First-principles data

compound, system, functional, mean Bader charge on Ba atoms [e], mean Bader charge on Hf atoms [e], mean Bader charge on Zr atoms [e], mean Bader charge on W atoms [e], mean Bader charge on O atoms [e]
monoclinic P21/c Hf0.5Zr0.5O2 co-doped with Ba (3.12%) and W (3.12%) on the cation sublattice, "stress-free, one quasi-random Hf15Zr15BaWO64 cell", r2SCAN+rVV10, 1.53, 2.72, 2.68, 3.13, -1.34